ωB97M-V/SMD//B3LYP-D4 run on first transition state in the aqueous cleavage of the Hf-O bond of Hf(OH)3-OHf(OH)3 (a cluster model of HfO2) by NH2OH (by its O), 3 further explicit waters, etchant at 1 mol/L, a path on which the metal first binds the new group; at this point: Hf-O forms finished: Wiberg index of the scissile Hf–O bond to the leaving group = 0.50, IAO partial charge of the central Hf = 1.79 e, intrinsic atomic orbital (IAO) charge of the departing oxygen = -0.82 e, Hf-O Wiberg bond order (forming bond) = 0.06
ωB97M-V/SMD//B3LYP-D4 run on first transition state for aqueous cleavage of the Hf-O bond in Hf(OH)3-OHf(OH)3, a cluster model of HfO2, by H2O2 with its O-O bond intact, 3 further explicit waters, etchant at 1 mol/L, a path on which the metal first binds the new group; at this point: Hf-O forms finished: Wiberg index of the scissile Hf–O bond to the leaving group = 0.44, Hf-O Wiberg bond order (forming bond) = 0.17
ωB97M-V/SMD//B3LYP-D4 run on third transition state in the aqueous cleavage of the Hf-O bond of HfF3-OSi(OH)3 (a cluster model of a silicate of Hf) by F⁻, 3 further explicit waters, etchant at 1 mol/L, a path on which the metal first binds the new group; at this point: Hf-O breaks finished: Wiberg index of the scissile Hf–O bond to the leaving group = 0.12, IAO partial charge of the central Hf = 1.84 e, intrinsic atomic orbital (IAO) charge of the departing oxygen = -0.89 e
ωB97M-V/SMD//B3LYP-D4 run on fourth transition state in the aqueous cleavage of the Hf-O bond of HfF3-OSi(OH)3 (a cluster model of a silicate of Hf) by H3PO4, 3 further explicit waters, etchant at 1 mol/L, a path on which the metal first binds the new group; at this point: Hf-O breaks finished: Wiberg index of the scissile Hf–O bond to the leaving group = 0.11, IAO partial charge of the central Hf = 1.88 e, intrinsic atomic orbital (IAO) charge of the departing oxygen = -0.87 e
ωB97M-V/SMD//B3LYP-D4 run on TS2 for Hf–O bond cleavage of Hf(OSiH3)2(OH)–OSiH3 by HF in water, a cluster model of hafnium silicate, 3 further explicit waters, etchant at 1 mol/L, a path on which the metal first binds the new group; at this point: 3 H transfers finished: Wiberg index of the scissile Hf–O bond to the leaving group = 0.52, IAO partial charge of the central Hf = 1.72 e, intrinsic atomic orbital (IAO) charge of the departing oxygen = -0.97 e